Calculated properties

With PBEsol, we obtain for trigonal Cu$_2$GaAlO$_4$ (P$\bar{3}$m1) a min. optical phonon freq. at Γ (imag. as negative) of 60.95 cm-1 and a mean high-frequency relative permittivity of 5.787.

Calculations on tetragonal Sr$_6$SiN$_2$S (P4/mmm) with PET-MAD-S 1.6 (machine-learned potential) yield a min. optical phonon freq. at Γ (imag. as negative) of -64.28 cm-1.

Calculations on rhombohedral Li$_2$SnMoO$_6$ (R$\bar{3}$) (biaxially strained by -4.5% in the (0001) plane) with PET-OMAD-S (machine-learned potential) yield a min. optical phonon freq. at Γ (imag. as negative) of 171.0 cm-1.

With PET-OMAD-S (machine-learned potential), we obtain for tetragonal NaZnSb (P4/nmm) a min. optical phonon freq. at Γ (imag. as negative) of 31.15 cm-1.

With PBE, we obtain for tetragonal SnF$_2$ (P4$_1$2$_1$2) (uniaxial strain ε = -1.6% along [100]) a min. optical phonon freq. at Γ (imag. as negative) of 31.24 cm-1.

With EAM (force field), we obtain for 4H-Ag (P6$_3$/mmc) a min. optical phonon freq. at Γ (imag. as negative) of 49.71 cm-1.

With PBEsol, we obtain for hexagonal LaTiAl$_4$ (P6/mmm) a min. optical phonon freq. at Γ (imag. as negative) of 118.0 cm-1.

Calculations on MgIn2S4 (Fd-3m) with r2SCAN yield a min. optical phonon freq. at Γ (imag. as negative) of 53.27 cm-1.

With SevenNet-0 (machine-learned potential), we obtain for tetragonal Mn$_6$CuZnN$_2$ (P4/mmm) a min. optical phonon freq. at Γ (imag. as negative) of 53.04 cm-1.

Calculations on a nanosheet of PdTe$_2$ with MACE-MPA-0 (machine-learned potential) yield a min. optical phonon freq. at Γ (imag. as negative) of 46.91 cm-1.

Calculations on RuNbCN (P-6m2) with PET-OMAD-S (machine-learned potential) yield a min. optical phonon freq. at Γ (imag. as negative) of -120.4 cm-1.

With r²SCAN+rVV10, we obtain for tetragonal Be$_2$RuPt (P4/mmm) a min. optical phonon freq. at Γ (imag. as negative) of 116.2 cm-1.

With RPBE, we obtain for AuBiF4 (Cmmm) (remark: doubtful: it relaxed to a cell whose proportions differ from the given one's by over 8%) a min. optical phonon freq. at Γ (imag. as negative) of -113.0 cm-1.

Calculations on cubic NaLiSiH$_6$ (F$\bar{4}$3m) (uniaxial strain ε = -0.5% along [111]) with PBE (remark: doubtful) yield a min. optical phonon freq. at Γ (imag. as negative) of -71.43 cm-1.

With PBE, we obtain for cubic PtPdSi (F$\bar{4}$3m) (under uniaxial strain of +3% in the [001] direction, other dimensions fixed) (remark: doubtful: differences from other cells or methods may come from unequal k-meshes, smearings or other settings) a min. optical phonon freq. at Γ (imag. as negative) of 144.4 cm-1.

With EAM (force field), we obtain for hexagonal Fe$_2$CoPd (P$\bar{6}$m2) a min. optical phonon freq. at Γ (imag. as negative) of 66.95 cm-1.

With PET-OMat-S (machine-learned potential), we obtain for tetragonal Ni$_5$Ge$_2$Al$_3$ (P4/mmm) a min. optical phonon freq. at Γ (imag. as negative) of 56.59 cm-1.

Calculations on Ti3Ta3C4Si2 (P3m1) with SevenNet-0 (machine-learned potential) yield a min. optical phonon freq. at Γ (imag. as negative) of 48.66 cm-1.

With PBEsol, we obtain for tetragonal GaSb (P4/mmm) (under 3 GPa) a min. optical phonon freq. at Γ (imag. as negative) of 49.78 cm-1.

Calculations on Na3AsSe4 (I-43m) (on the lattice of Na3PSe4) with PBEsol yield a min. optical phonon freq. at Γ (imag. as negative) of 54.60 cm-1.

With PET-OMat-S (machine-learned potential), we obtain for orthorhombic IrAgCu$_2$ (Pmm2) a min. optical phonon freq. at Γ (imag. as negative) of 85.54 cm-1.

With PBE, we obtain for CaNbO2S (P4/mmm) a min. optical phonon freq. at Γ (imag. as negative) of -142.0 cm-1.

Calculations on rhombohedral MgHgSe$_2$ (R3m) (with the lattice vectors of MgHgS$_2$) with SevenNet-l3i5 (machine-learned potential) yield a min. optical phonon freq. at Γ (imag. as negative) of 19.28 cm-1.

Calculations on hexagonal TaN (P6$_3$/mmc) with PBEsol yield a min. optical phonon freq. at Γ (imag. as negative) of 120.0 cm-1.